First-principles data

ωB97X-D3(BJ) predicts that the gas-phase conversion of SiH(CH₃)₃ to SiI(CH₃)₃ via protonolysis by HI with release of H₂ has an entropy change from separated reactants to the transition state on the singlet potential energy surface at 298 K and 1 bar of -139.8 J/(mol K) and a change in zero-point energy on going from the free reactants to the singlet transition state of 6.6 kJ/mol.

r²SCAN predicts that a Ga atom (bonded to 4 O; 3.10 Å from the defect) at an O vacancy (charge +2; the missing O was bonded to 1 Ga and 3 Zn; nearest metals Zn at 2.1 Å, Zn at 2.1 Å, Ga at 2.1 Å, Zn at 2.3 Å and Ga at 3.1 Å) in InGaZnO₄ in the amorphous state (remark: such values missed their lab check; a learned potential made the glass) has a gallium-71 quadrupolar coupling C_Q of 13.8 MHz and a η (EFG) of 0.77.

ωB97M-V//ωB97X-D3(BJ) gives Cl atom loss from gaseous NbCl₅ to form NbCl₄ (remark: not checked against measurements) a bond dissociation energy (BDE) at 0 K of 2.73 eV.

PBEsol (partly with r²SCAN force constants) + T-matrix and Boltzmann transport gives a F-for-O substitution in tetragonal germanium(IV) oxide (charge +1, no free-carrier scattering, 1e20 defects/cm³, averaged over directions) (remark: the same calculation in r2SCAN missed its lab check on dopants that give free carriers) a lattice thermal conductivity κ_L at room temperature in the mass-only approximation for defect scattering of 44.8 W m-1 K-1.

r²SCAN predicts that a F-for-O substitution complexed with a missing O atom in c-diindium trioxide (in the lowest form on its migration path) (remark: the pair may not be bound; a rival form or path lies close; not checked against measurements) has a minimum eigenvalue of the elastic dipole tensor P(q = +3), electron chemical potential at the VBM (positive for a defect that expands the host) of 5.1 eV, an intermediate principal component of the defect elastic dipole in charge state +3, Fermi energy at the valence-band maximum, positive for a defect that expands the host of 8.0 eV and a maximum eigenvalue of the elastic dipole tensor P_ij for q = +3 and E_F = E_VBM (positive = expansive) of 9.5 eV.

ωB97X-D3(BJ) gives gaseous SnH3Br⁻ (doublet, anion of: bromotrihydridotin) a θ_max(H–Sn–H) of 103 °.

PBEsol on r²SCAN+rVV10 geometries predicts that a substrate-free ZrO₂ film with a thickness of 8 cation layers, cut parallel to the (001) plane of the polar Pca21 crystal (polar axis c, with 1 × (F⁻ added on the positive face and O replaced by F on the negative face) per 27 Å² cell) (remark: not checked against measurements; rough, as the bare film leaves this phase) has a ΔE_rxn per surface charge pair for bare slab + HF → modified slab + H₂O of -1.679 eV.

RPBE//rev-vdW-DF2 predicts that CH₃Cl(ads) on Al₃Sc(111) with Al/Sc termination (remark: the same calculation in rev-vdW-DF2 missed its lab check) has an adsorption energy (negative values indicate binding) of -0.10 eV and a formation energy w.r.t. CH₄(g) + HCl(g) + H₂(g) of 0.83 eV.

HSE gives the polar o-phase of ZrO₂ (Pca2_1) with Sn substituting 6.25% of the cations and 3.12% of the O sites left vacant without charge compensation (stress-free, one quasi-random Zr30Sn2O62 cell) (remark: not checked against measurements) an orientationally averaged static dielectric constant, clamped cell of 25.8, an orientationally averaged ε_∞ of 4.84, a static dielectric constant along the long a axis at fixed strain of 22.2, a b-axis static k value at fixed strain of 27.2 and a static k value along the polar c axis at fixed strain of 28.1.

optB88-vdW//rev-vdW-DF2 gives bromine transfer from adsorbed MoO₂Br₂ to the Si-terminated (101̄1) surface of hexagonal MoSi₂ to form adsorbed MoO₂Br (remark: this method puts whole depositions too far uphill; the surface itself rearranges) a ΔE_rxn (species adsorbed separately) of -0.54 eV.

a mean-field microkinetic model on optB88-vdW//rev-vdW-DF2 (worse than guessing on published processes) predicts that thermal ALD of Rh on Rh(211) using Rh(acac)3 and HCOOH (doses: 10 Pa for 2 s then 100 Pa for 10 s, with 5 s purges, acac: acetylacetonate) (remark: this model missed its lab check; every site acts as a step edge in the model; the model has no sink for the precursor's carbon, so any that stays limits growth; no growth of Rh, with solid C favoured; that may be false, as this functional puts deposition too far uphill) has a net Rh deposition per ALD cycle at 100 °C of 0.00 atoms/nm² and a net Rh deposition per ALD cycle at 200 °C of 0.15 atoms/nm².

RPA+rSE@PBEsol//r²SCAN+rVV10 gives MoOCl4 adsorbed on dried amorphous SiO2, with strained, exposed Si and 1.4 free OH per nm² (coverage 0.69 per nm², intact) (remark: not checked against measurements; one small patch, and a learned potential made the glass; the surface is metastable, as it has a lower form; at best metastable, as a reacted form is lower in r2SCAN+rVV10) an E_ads (negative for stable adsorption) of -1.01 eV.

r²SCAN-D4/SMD//B3LYP-D4 predicts that the breaking of the Hf-O bond in a cluster model of HfO₂, Hf(OH)₃-OHf(OH)₃, on reaction with HF₂⁻ in the aqueous phase (no further explicit waters, etchant at 1 mol/L, a path on which the metal first binds the new group) (remark: this method missed its lab check; includes the metal's uptake of water; the metal may hold too few waters; with so few waters the separated reactants lie too high, so the etchant seems too reactive; forms with a further bridge, which can be much lower, were left out) has a Gibbs energy ΔG of the post-reactive complex relative to the reactants at infinite separation (25 °C) of -74.9 kJ/mol.

optB88-vdW//rev-vdW-DF2 predicts that the decomposition of surface-bound CH₃CH to surface-bound CH₂CH and hydrogen adatom on Mo(321) (remark: not checked against measurements) has a ΔE_rxn (species adsorbed separately) of -0.76 eV.

transition-state theory on r²SCAN+rVV10 predicts that the reaction MoCl5 → MoCl4* + Cl* at a full inhibitor layer of aniline (bound by aniline + OH* → C6H6N* + H2O; 3.6 per nm²) on native cobalt oxide, modelled as wurtzite CoO(0001) with 5.7 bridging OH/nm² (1.40 nm² cell, gas at 10 Pa) (remark: not checked against measurements; from a constrained structure, not a true saddle; its electronic state is in doubt; other bonds change too; the adsorbed precursor is ionized, so this holds only at about one per cell; the product can fall back, so it assumes a further step that takes 1 s; the rate leaves out the wait in a deeper state, so may be far too fast; the top may be a constrained point on the way into the layer; with estimated vibrations) has a log10 of the site-normalised net rate (s⁻¹) at 250 °C, parallel reactions not considered of 4.1, a log10 of the site-normalised net rate (s⁻¹) at 400 °C, parallel reactions not considered of 4.1 and a log10 of the site-normalised net rate (s⁻¹) at 550 °C, parallel reactions not considered of 3.5.

r²SCAN gives (110) cleavage of gallium(III) antimonide (GaSb) [F4̄3m] (cut between atomic planes 2.17 Å apart, with Ga and Sb outermost on both sides) a rigid decohesion energy at an opening of 0.15 Å of 0.048 J m⁻², a rigid decohesion energy at an opening of 0.3 Å of 0.166 J m⁻², a rigid decohesion energy at an opening of 0.45 Å of 0.328 J m⁻², a rigid decohesion energy at an opening of 0.6 Å of 0.509 J m⁻², a rigid decohesion energy at an opening of 0.68 Å of 0.609 J m⁻² and a rigid decohesion energy at an opening of 0.8 Å of 0.757 J m⁻².

RPBE//r²SCAN+rVV10 gives the removal of one surface atom as SiCl(g) on Si(100)-(2×1), with one H on each dimer atom, after replacing 6.8 H per nm² by Cl (1.18 nm² cell) (remark: not checked against measurements; an upper bound) an E_removal (easiest site found, any ligands from the surface) of 5.04 eV.

HSE06 on r²SCAN geometries predicts that an O atom (bonded to 2 In and 2 Zn; 3.88 Å from the defect) at an O vacancy (charge +2; the missing O was bonded to 1 In and 3 Zn; nearest metals Zn at 2.0 Å, In at 2.3 Å, Zn at 2.4 Å, Zn at 2.5 Å and In at 3.6 Å) in amorphous In-Ga-Zn oxide (In:Ga:Zn = 5:1:6) (remark: such values missed their lab check; a learned potential made the glass) has a ¹⁷O quadrupole coupling constant (C_Q) of -3.23 MHz.

CCSD(T)//ωB97X-D3(BJ) predicts that the reaction Si(SH)₂(g) + e⁻ → Si(SH)(g) + SH⁻(g) (remark: not checked against measurements) has a 0 K thermochemical threshold energy of 1.27 eV.

PBEsol ΔSCF on r²SCAN+rVV10 geometries predicts that an F atom (bonded to Hf of the surface) of reacted SiF4 (split into F3Si (on Hf and O) and F (on Hf)) on bare monoclinic HfO2(-111) (coverage 0.76 per nm²) (remark: not checked against measurements; other products may be lower) has a F 1s CLS vs. Si-bonded F in gas-phase SiF₄ of -5.25 eV.

r²SCAN predicts that a Zn atom (bonded to 4 O; 3.90 Å from the defect) (the lower in shift of 2 such) at interstitial H (charge -1; as H on metal; nearest metals Zn at 1.6 Å, Zn at 1.7 Å, Zn at 2.4 Å, Zn at 2.6 Å and Zn at 3.1 Å) in amorphous indium-zinc oxide (1:5 In:Zn) (remark: not checked against measurements; a learned potential made the glass; usually not the lowest form at this charge; without the cell's charged background, about 0.2 eV higher per unit of positive charge; with the core hole its sign may differ) has a Zn 1s binding energy shift without final-state effects, relative to the Zn average in the defect-free film of -0.10 eV and a Zn 1s binding energy shift in the initial-state approximation, relative to the same atom without the defect of -0.17 eV.

r²SCAN predicts that (Mg, Zr)-codoped w-Al₀.₇₅Sc₀.₂₅N with Mg on 2.08% and Zr on 2.08% of cation sites (stress-free, one quasi-random Al34Sc12ZrMgN48 cell) (remark: the same calculation in r2SCAN+rVV10 missed its lab check) has an electromechanical coupling coefficient k_t² of 15.2 %.

LC-ωPBE-D3(BJ)/SMD//B3LYP-D4 gives the aqueous cleavage of the Si-Si bond of SiH(SiH3)2-SiH3 (a cluster model of silicon) by OH⁻ with N(CH3)4⁺ (3 further explicit waters, etchant at 1 mol/L, its parts already together, associative path) (remark: this method missed its lab check; the change with temperature is unreliable) a log10(k_Eyring/s⁻¹) per bond at 80 °C with 1 mol/L pre-associated etchant of 0.6.

PBEsol on r²SCAN geometries predicts that Pt in an interstitial position in tantalum(IV) carbide (TaC) [Fm3̄m] (remark: not checked against measurements; it pushes an atom of C off its site) has a heat of solution of Pt from bulk platinum of 8.71 eV.